First-principles data

According to PBEsol, BaPbF2Cl2 (space group R-3m) has a calculated energy gap of 3.50 eV.
At the r²SCANh level, epsilon-FeSi (space group P213) (remark: doubtful: the step to a band edge, which was taken from another method's bands, may not hold here) shows a calculated energy gap of 1.04 eV. In the lab, it shows a band gap of 0.06 eV (B20, approximate value).
At the PBE level, Sn3GeSi2N8 (space group Pm) (+0.8% biaxial strain in the (010) plane) shows a calculated energy gap of 1.04 eV.
According to PBEsol, Ba2ZrHfO6 (space group P4/mmm) has a calculated energy gap of 3.23 eV.
According to PBEsol, ScZrH4 (space group R-3m) has a calculated energy gap of 0.00 eV.
According to GW (G0W0@LDA), Mg3P2 (space group P-3m1) (+1% biaxial strain in (0001), no Poisson relaxation) has a calculated energy gap of 1.93 eV. Experimentally, unstrained Mg3P2 (Ia-3) has a band gap of 1.6 eV (approximate value).
According to HSE06, FePI (space group Pmn21) (uniaxially strained by +2% along [010], zero transverse strain) has a calculated energy gap of 1.18 eV.
At the PBE+D3(BJ) level, FeTaP2I2 (space group P-6m2) (+1.6% biaxial strain in (0001), no Poisson relaxation) shows a calculated energy gap of 0.00 eV.
At the PBEsol level, BaGa2H2 (space group P-3m1) (-1.5% uniaxial strain along [0001]) shows a calculated energy gap of 0.00 eV.
At the PBEsol level, Mn2CoPd (space group P4/mmm) (+2% axial strain in the [001] direction) shows a calculated energy gap of 0.00 eV.
At the GW (G0W0@LDA) level, wurtzite AlN (space group P63mc) (+2% biaxial strain in the (0001) plane) shows a calculated energy gap of 5.45 eV. When unstrained AlN (2H, P63mc) is measured, the band gap is 6.2 eV (direct).
According to HSE06@PBE, NaLiSiH6 (space group F-43m) has a calculated energy gap of 2.50 eV.
According to PBEsol, ScBiAl2O6 (space group R3) (on the lattice of ScInAl2O6) has a calculated energy gap of 2.97 eV.
At the PBE level, a sheet of Ge2PBr (+1.2% biaxial strain in its plane) shows a calculated energy gap of 1.00 eV.
At the HSE06 level, InGaAlN3 (space group Imm2) shows a calculated energy gap of 2.35 eV.
At the HSE06@PBE level, a nanosheet of SnPt2S6 shows a calculated energy gap of 2.83 eV.